Simulation summary

Within r2SCAN, hcp In is found to have a density of states N(E) averaged over approximately E_F ± 0.2 eV of 0.445 states/eV per atom and a ⟨v_F⟩ of 14.40 10⁵ m/s. Within PBE, SnGaAlCd₃O₈ [Cm, monoclinic] is found to have a unit-cell parameter a of 18.34 Å, a b-axis length of 3.370 Å, a c lattice constant of 5.964 Å, a mass per unit volume of 6.181 g/cm3, a mean nearest-neighbour (NN) spacing of 2.024 Å and a lattice parameter β (conventional cell) of 97.16 degrees. Within PBEsol, orthorhombic TaNaO₃ [Pnma, orthorhombic] (under 8 GPa pressure) is found to have a unit-cell parameter a of 5.447 Å, a b-axis length of 7.647 Å, a c lattice constant of 5.348 Å, a mass per unit volume of 7.513 g/cm3, a mean nearest-neighbour (NN) spacing of 2.031 Å and a shortest Na–neighbor distance in the first coordination shell of 2.291 Å. Measurements on TaNaO3 (perovskite type, Pnma) at ambient pressure find a density of 7.119 g/cm³ (X-ray cell volume). Measurements on TaNaO3 (perovskite, Pnma) find a = 3.881 Å (pseudocubic one-formula cell, on the paper's own axes). Within PBE, TaNb3S8 [P2/m] (+1.5% biaxial strain in the (001) plane, other dimensions held) is found to have a theoretical bandgap of 0.00 eV. Mo₂NbTaP₄ [P3m1, trigonal] (+5.4% shear deformation between [11̄00] and [0001]) was studied in PBE, where its mean nearest-neighbour (NN) spacing equals 2.437 Å, its shortest Mo–neighbor distance in the first coordination shell equals 2.400 Å and its longest Mo bond length in the first coordination shell equals 2.551 Å. Within SevenNet-l3i5 (machine-learned potential), NiMn₃F₈ [P2/m, monoclinic] is found to have a lowest ω_opt(Γ) (< 0 if imaginary) of 61.56 cm^-1. HfSSe [P3̄m1, trigonal] was studied in r²SCAN+rVV10, where its lowest ω_opt(Γ) (< 0 if imaginary) equals 22.01 cm^-1. Zn₃Cd₄SeTe₆ [R3m, rhombohedral] was studied in PBEsol+U, where its hole effective mass (harmonic mean over directions) equals 0.190 m_0.